{"formula": "monoclinic Mg2Nb2O7(010) surface", "sg": "C2/m", "xc": "r2SCAN", "valence band maximum below the vacuum level [eV]": 7.35}
{"formula": "monoclinic GeTeS", "sg": "P21/c", "xc": "r²SCAN+rVV10", "mean atomic volume [Å³/atom]": 29.8}